Computed values

According to r²SCAN+rVV10, the ligand transfer Cl* + SiI(CH3)3 → I* + SiCl(CH3)3, which hands I to a top Cu atom (originally bonded to 3 Cl) on CuCl(110) (1.60 nm² cell) (remark: the whole slab distorted, so it may not be the real surface) has an iodine-copper distance in the transition-state geometry, for the bond that forms of 2.55 Å, a silicon-chlorine distance in the transition-state geometry, for the bond that forms of 2.70 Å, a Si-I separation at the saddle point (bond broken in the reaction) of 3.07 Å, a Cl-Cu separation at the saddle point (bond broken in the reaction) of 2.57 Å and a lower bound on ν‡, the imaginary frequency at the saddle point of 102 cm⁻¹.